Simulation summary

With r²SCAN+rVV10, we obtain for the etch step *ZnBr + *O + HBr(g) → *ZnBr-Br + *O-H, where Br is shared with Zn (HBr splitting its H-Br bond; once the site has reacted with 1 HBr) on ZnO(10-10) (wurtzite, P6_3mc, clean surface) (1.34 nm² cell) (remark: not checked against measurements) a reaction energy (from the separated reactants to the product) of -2.22 eV.
With optB88-vdW//rev-vdW-DF2, we obtain for the reaction HCOOH* → HCO* + OH* on Ru(10-15) precovered with 1.8 (Cp) per nm² (1.69 nm² cell) (remark: not checked against measurements) a reaction energy (each species adsorbed separately) of -1.01 eV.
Calculations on the reaction SiCH3* + H* → CH4* + Si* on Si/Ti-terminated C54-TiSi2(131) (axes a < b < c) with r²SCAN+rVV10//rev-vdW-DF2 (remark: not checked against measurements) yield a reaction energy (each species adsorbed separately) of -0.21 eV.
Calculations on the reaction O-H* + Al2Cl6 → O-Al2Cl5* + HCl (first ligand exchange) on hydroxylated α-Al<sub>2</sub>O<sub>3</sub>(0001) surface bearing 15.3 bridging OH per nm² (1.37 nm² cell) with RPBE//r²SCAN+rVV10 (remark: not checked against measurements) yield a reaction energy (from the separated reactants to the separated products, at the best site found) of -0.69 eV.
With PBE0-D3(BJ) on r²SCAN+rVV10 geometries, we obtain for the reaction Al-O + H2 → Al-H + H-O of one molecule with one Al-O bond in amorphous-phase HfAl<sub>2</sub>O<sub>5</sub> (at one 1.79 Å bond picked as typical, with the attacked Al bonded to 4 O, and the leaving O to 2 Al and 2 Hf at angles of 107°, 109° and 110° to the bond) (remark: the same calculation in r2SCAN+rVV10 missed its lab check on reaction energies; a learned potential made the glass; other bonds change too; the search is unsure in glasses with a metal; the attacked bond doesn't fully break) a reaction energy (from the free gas and the empty glass, negative if favourable) of 1.84 eV.
Calculations on the reaction CH3CH2OH* → CH3CHOH* + H* on Ir(111) precovered with 2.9 PF3 per nm² (1.03 nm² cell) with rev-vdW-DF2 (remark: not checked against measurements) yield a reaction energy (each species adsorbed separately) of -0.24 eV.
Calculations on the reaction Cu(P(CH3)3)(Cp)* + H* → Cu(P(CH3)3)* + CpH* on Al/Cu-terminated η2-CuAl(001) (axes b < c < a) with rev-vdW-DF2 (remark: this method puts whole depositions too far uphill) yield a reaction energy (each species adsorbed separately) of -1.02 eV.
Calculations on the splitting of surface-bound SiCl<sub>2</sub>F into surface-bound SiClF and one chlorine adatom on the molybdenum/silicon-terminated (110) face of tetragonal MoSi<sub>2</sub> with optB88-vdW//rev-vdW-DF2 (remark: not checked against measurements) yield a reaction energy (each species adsorbed separately) of -0.11 eV.
With rev-vdW-DF2, we obtain for the dissociation of adsorbed H<sub>2</sub> into 2 adsorbed H on Al/Ir-terminated IrAl(110) precovered with H at 11.7 atoms/nm² (1.02 nm² cell) (remark: not checked against measurements) a reaction energy (each species adsorbed separately) of -0.89 eV.
Calculations on the reaction Si2H6* → 2 SiH3* on Ni/Si-terminated NiSi(111) precovered with 1.9 dmap per nm² (1.54 nm² cell, dmap: 1-dimethylamino-2-propoxide) with RPBE//rev-vdW-DF2 (remark: not checked against measurements; an adsorbed state may be short-lived; the layer has a lower arrangement that the search missed) yield a reaction energy (each species adsorbed separately) of -0.95 eV.
With RPBE//rev-vdW-DF2, we obtain for the reaction cyclo[C(CH3)(SiCl3)CHCHCHCH]* → (MeCp)* + SiCl3* on Si-terminated ZrSi2(021) (axes c < a < b) (remark: not checked against measurements) a reaction energy (each species adsorbed separately) of -0.90 eV.
Calculations on the conversion of Al(CH<sub>3</sub>)* + H* to Al* + CH<sub>4</sub>* over Ni<sub>2</sub>Al<sub>3</sub>(10-11) with Al termination with optB88-vdW//rev-vdW-DF2 (remark: this method puts whole depositions too far uphill) yield a reaction energy (each species adsorbed separately) of 0.31 eV.